## GaSb/In$_{0.125}$Ga$_{0.875}$As$_{0.25}$Sb$_{0.75}$, (001) orientation, at the in-plane lattice constant of GaSb
HSE06 with spin–orbit coupling results
conduction band step from GaSb to In$_{0.125}$Ga$_{0.875}$As$_{0.25}$Sb$_{0.75}$: -0.337 eV
valence band step from In$_{0.125}$Ga$_{0.875}$As$_{0.25}$Sb$_{0.75}$ to GaSb: 0.047 eV
calculated E$_{g}$(GaSb): 0.589 eV
calculated E$_{g}$(In$_{0.125}$Ga$_{0.875}$As$_{0.25}$Sb$_{0.75}$): 0.299 eV

## Ge/Si$_{0.25}$Ge$_{0.75}$, (001) orientation, at the in-plane lattice constant of Si
HSE06 with spin–orbit coupling results
conduction band step from Ge to Si$_{0.25}$Ge$_{0.75}$: -0.117 eV
valence band step from Si$_{0.25}$Ge$_{0.75}$ to Ge: 0.270 eV
calculated E$_{g}$(Ge): 0.455 eV
calculated E$_{g}$(Si$_{0.25}$Ge$_{0.75}$): 0.608 eV

## PbSnO$_{3}$/LaScO$_{3}$, (001) orientation, at the in-plane lattice constant of KNbO$_{3}$
a dielectric-dependent hybrid with spin–orbit coupling results
remark: this method failed a lab check: barrier for electrons
conduction band step from PbSnO$_{3}$ to LaScO$_{3}$: 2.638 eV

## MgS/GaAs, (110) orientation, at the in-plane lattice constant of GaAs
HSE06 with spin–orbit coupling results
remark: this method failed a lab check: barrier for electrons
conduction band step from MgS to GaAs: -0.532 eV

## Si0.15625Ge0.84375/Si0.8125Ge0.0625Sn0.125 on Si(110)
HSE06 with spin–orbit coupling results
conduction band step from Si$_{0.15625}$Ge$_{0.84375}$ to Si$_{0.8125}$Ge$_{0.0625}$Sn$_{0.125}$: -0.350 eV
valence band step from Si$_{0.8125}$Ge$_{0.0625}$Sn$_{0.125}$ to Si$_{0.15625}$Ge$_{0.84375}$: 0.295 eV
calculated E$_{g}$(Si$_{0.15625}$Ge$_{0.84375}$): 0.362 eV
calculated E$_{g}$(Si$_{0.8125}$Ge$_{0.0625}$Sn$_{0.125}$): 0.308 eV

## β-In$_{0.5}$Ga$_{1.5}$O$_{3}$/β-In$_{0.25}$Ga$_{1.75}$O$_{3}$, (010) orientation, at the in-plane lattice constant of β-In$_{0.5}$Ga$_{1.5}$O$_{3}$
a dielectric-dependent hybrid with spin–orbit coupling results
conduction band step from β-In$_{0.5}$Ga$_{1.5}$O$_{3}$ to β-In$_{0.25}$Ga$_{1.75}$O$_{3}$: 0.173 eV
calculated E$_{g}$(β-In$_{0.5}$Ga$_{1.5}$O$_{3}$): 4.401 eV
calculated E$_{g}$(β-In$_{0.25}$Ga$_{1.75}$O$_{3}$): 4.590 eV

## In0.4375Al0.5625As0.25Sb0.75/In0.9375Al0.0625As0.8125Sb0.1875 on InP0.625Sb0.375(001)
HSE06 with spin–orbit coupling results
conduction band step from In$_{0.4375}$Al$_{0.5625}$As$_{0.25}$Sb$_{0.75}$ to In$_{0.9375}$Al$_{0.0625}$As$_{0.8125}$Sb$_{0.1875}$: -1.018 eV
valence band step from In$_{0.9375}$Al$_{0.0625}$As$_{0.8125}$Sb$_{0.1875}$ to In$_{0.4375}$Al$_{0.5625}$As$_{0.25}$Sb$_{0.75}$: 0.183 eV
calculated E$_{g}$(In$_{0.4375}$Al$_{0.5625}$As$_{0.25}$Sb$_{0.75}$): 1.076 eV
calculated E$_{g}$(In$_{0.9375}$Al$_{0.0625}$As$_{0.8125}$Sb$_{0.1875}$): 0.241 eV

## In0.5625Al0.125Ga0.3125P/In0.875Ga0.125As0.0625P0.9375 on InP(001)
HSE06 with spin–orbit coupling results
conduction band step from In$_{0.5625}$Al$_{0.125}$Ga$_{0.3125}$P to In$_{0.875}$Ga$_{0.125}$As$_{0.0625}$P$_{0.9375}$: -0.281 eV
valence band step from In$_{0.875}$Ga$_{0.125}$As$_{0.0625}$P$_{0.9375}$ to In$_{0.5625}$Al$_{0.125}$Ga$_{0.3125}$P: 0.030 eV
calculated E$_{g}$(In$_{0.5625}$Al$_{0.125}$Ga$_{0.3125}$P): 1.539 eV
calculated E$_{g}$(In$_{0.875}$Ga$_{0.125}$As$_{0.0625}$P$_{0.9375}$): 1.289 eV

## PbSnO$_{3}$/KNb$_{0.75}$Sb$_{0.25}$O$_{3}$, (001) orientation, at the in-plane lattice constant of KNb$_{0.75}$Sb$_{0.25}$O$_{3}$
a dielectric-dependent hybrid with spin–orbit coupling results
remark: this method failed a lab check: barrier for electrons
conduction band step from PbSnO$_{3}$ to KNb$_{0.75}$Sb$_{0.25}$O$_{3}$: -0.633 eV

## AlAs0.5625P0.4375/GaAs0.5P0.5 on AlAs0.5625P0.4375(001)
HSE06 with spin–orbit coupling results
conduction band step from AlAs$_{0.5625}$P$_{0.4375}$ to GaAs$_{0.5}$P$_{0.5}$: 0.462 eV
valence band step from GaAs$_{0.5}$P$_{0.5}$ to AlAs$_{0.5625}$P$_{0.4375}$: -0.567 eV
calculated E$_{g}$(AlAs$_{0.5625}$P$_{0.4375}$): 2.038 eV
calculated E$_{g}$(GaAs$_{0.5}$P$_{0.5}$): 1.932 eV

## InAs/AlAs$_{0.4375}$Sb$_{0.5625}$, (001) orientation, at the in-plane lattice constant of GaSb
HSE06 with spin–orbit coupling results
conduction band step from InAs to AlAs$_{0.4375}$Sb$_{0.5625}$: 1.089 eV
valence band step from AlAs$_{0.4375}$Sb$_{0.5625}$ to InAs: -0.049 eV
calculated E$_{g}$(InAs): 0.263 eV
calculated E$_{g}$(AlAs$_{0.4375}$Sb$_{0.5625}$): 1.303 eV

## AlSb/InAs$_{0.8125}$Sb$_{0.1875}$, (001) orientation, at the in-plane lattice constant of InAs$_{0.8125}$Sb$_{0.1875}$
HSE06 with spin–orbit coupling results
conduction band step from AlSb to InAs$_{0.8125}$Sb$_{0.1875}$: -1.412 eV
valence band step from InAs$_{0.8125}$Sb$_{0.1875}$ to AlSb: -0.015 eV
calculated E$_{g}$(AlSb): 1.536 eV
calculated E$_{g}$(InAs$_{0.8125}$Sb$_{0.1875}$): 0.109 eV

## ZnS$_{0.5625}$Te$_{0.4375}$/MgS$_{0.8125}$Se$_{0.125}$Te$_{0.0625}$, (001) orientation, at the in-plane lattice constant of ZnSe$_{0.9375}$Te$_{0.0625}$
HSE06 with spin–orbit coupling results
conduction band step from ZnS$_{0.5625}$Te$_{0.4375}$ to MgS$_{0.8125}$Se$_{0.125}$Te$_{0.0625}$: 0.147 eV
valence band step from MgS$_{0.8125}$Se$_{0.125}$Te$_{0.0625}$ to ZnS$_{0.5625}$Te$_{0.4375}$: 1.220 eV
calculated E$_{g}$(ZnS$_{0.5625}$Te$_{0.4375}$): 2.211 eV
calculated E$_{g}$(MgS$_{0.8125}$Se$_{0.125}$Te$_{0.0625}$): 3.579 eV

## K0.5Na0.5TaO3/LaGa0.5Sc0.5O3 on SrTiO3(001)
a dielectric-dependent hybrid with spin–orbit coupling results
remark: this method failed a lab check: barrier for electrons
conduction band step from K$_{0.5}$Na$_{0.5}$TaO$_{3}$ to LaGa$_{0.5}$Sc$_{0.5}$O$_{3}$: 2.922 eV

## Hg$_{0.0625}$Mg$_{0.9375}$Se/MgS$_{0.3125}$Se$_{0.6875}$, (001) orientation, at the in-plane lattice constant of InP
HSE06 with spin–orbit coupling results
conduction band step from Hg$_{0.0625}$Mg$_{0.9375}$Se to MgS$_{0.3125}$Se$_{0.6875}$: 0.265 eV
valence band step from MgS$_{0.3125}$Se$_{0.6875}$ to Hg$_{0.0625}$Mg$_{0.9375}$Se: 0.259 eV
calculated E$_{g}$(Hg$_{0.0625}$Mg$_{0.9375}$Se): 3.130 eV
calculated E$_{g}$(MgS$_{0.3125}$Se$_{0.6875}$): 3.653 eV

## β-Ga2O3/β-Al0.25Ga1.75O3 on β-Al0.25Ga1.75O3(001)
a dielectric-dependent hybrid with spin–orbit coupling results
conduction band step from β-Ga$_{2}$O$_{3}$ to β-Al$_{0.25}$Ga$_{1.75}$O$_{3}$: 0.181 eV
calculated E$_{g}$(β-Ga$_{2}$O$_{3}$): 5.102 eV
calculated E$_{g}$(β-Al$_{0.25}$Ga$_{1.75}$O$_{3}$): 5.297 eV

## Hg$_{0.5625}$Cd$_{0.3125}$Mg$_{0.125}$S$_{0.375}$Se$_{0.625}$/MgSe, (001) orientation, at the in-plane lattice constant of InP
HSE06 with spin–orbit coupling results
conduction band step from Hg$_{0.5625}$Cd$_{0.3125}$Mg$_{0.125}$S$_{0.375}$Se$_{0.625}$ to MgSe: 1.789 eV
valence band step from MgSe to Hg$_{0.5625}$Cd$_{0.3125}$Mg$_{0.125}$S$_{0.375}$Se$_{0.625}$: 0.922 eV
calculated E$_{g}$(Hg$_{0.5625}$Cd$_{0.3125}$Mg$_{0.125}$S$_{0.375}$Se$_{0.625}$): 0.813 eV
calculated E$_{g}$(MgSe): 3.524 eV

## In$_{0.1875}$Al$_{0.8125}$P/In$_{0.125}$Ga$_{0.875}$As, (001) orientation, at the in-plane lattice constant of GaAs
HSE06 with spin–orbit coupling results
conduction band step from In$_{0.1875}$Al$_{0.8125}$P to In$_{0.125}$Ga$_{0.875}$As: -0.024 eV
valence band step from In$_{0.125}$Ga$_{0.875}$As to In$_{0.1875}$Al$_{0.8125}$P: -0.925 eV
calculated E$_{g}$(In$_{0.1875}$Al$_{0.8125}$P): 2.039 eV
calculated E$_{g}$(In$_{0.125}$Ga$_{0.875}$As): 1.089 eV

## InSb/InAs0.125Sb0.875 on InAs0.125Sb0.875(001)
HSE06 with spin–orbit coupling results
remark: a layer has next to no gap
conduction band step from InSb to InAs$_{0.125}$Sb$_{0.875}$: -0.189 eV
valence band step from InAs$_{0.125}$Sb$_{0.875}$ to InSb: 0.068 eV
calculated E$_{g}$(InSb): 0.104 eV
calculated E$_{g}$(InAs$_{0.125}$Sb$_{0.875}$): -0.016 eV

## GaAs$_{0.4375}$P$_{0.5625}$/In$_{0.5625}$Al$_{0.4375}$As$_{0.1875}$P$_{0.8125}$, (001) orientation, at the in-plane lattice constant of GaAs
HSE06 with spin–orbit coupling results
conduction band step from GaAs$_{0.4375}$P$_{0.5625}$ to In$_{0.5625}$Al$_{0.4375}$As$_{0.1875}$P$_{0.8125}$: 0.013 eV
valence band step from In$_{0.5625}$Al$_{0.4375}$As$_{0.1875}$P$_{0.8125}$ to GaAs$_{0.4375}$P$_{0.5625}$: 0.366 eV
calculated E$_{g}$(GaAs$_{0.4375}$P$_{0.5625}$): 1.711 eV
calculated E$_{g}$(In$_{0.5625}$Al$_{0.4375}$As$_{0.1875}$P$_{0.8125}$): 2.090 eV

## PbSnO$_{3}$/LaScO$_{3}$, (001) orientation, at the in-plane lattice constant of PbSnO$_{3}$
a dielectric-dependent hybrid with spin–orbit coupling results
remark: this method failed a lab check: barrier for electrons
conduction band step from PbSnO$_{3}$ to LaScO$_{3}$: 2.476 eV

## Al$_{0.875}$Ga$_{0.125}$N/AlN, (10$\bar{1}$0) orientation, at the in-plane lattice constant of Al$_{0.8125}$Ga$_{0.1875}$N
HSE06 with spin–orbit coupling results
conduction band step from Al$_{0.875}$Ga$_{0.125}$N to AlN: 0.223 eV
calculated E$_{g}$(Al$_{0.875}$Ga$_{0.125}$N): 5.249 eV
calculated E$_{g}$(AlN): 5.583 eV

## In$_{0.3125}$Al$_{0.6875}$P/AlAs, (110) orientation, at the in-plane lattice constant of GaAs
HSE06 with spin–orbit coupling results
conduction band step from In$_{0.3125}$Al$_{0.6875}$P to AlAs: 0.064 eV
valence band step from AlAs to In$_{0.3125}$Al$_{0.6875}$P: -0.267 eV
calculated E$_{g}$(In$_{0.3125}$Al$_{0.6875}$P): 2.172 eV
calculated E$_{g}$(AlAs): 1.969 eV

## GaAs/AlAs$_{0.3125}$P$_{0.5}$Sb$_{0.1875}$, (110) orientation, at the in-plane lattice constant of GaAs
HSE06 with spin–orbit coupling results
conduction band step from GaAs to AlAs$_{0.3125}$P$_{0.5}$Sb$_{0.1875}$: -0.084 eV
valence band step from AlAs$_{0.3125}$P$_{0.5}$Sb$_{0.1875}$ to GaAs: 0.389 eV
calculated E$_{g}$(GaAs): 1.304 eV
calculated E$_{g}$(AlAs$_{0.3125}$P$_{0.5}$Sb$_{0.1875}$): 1.609 eV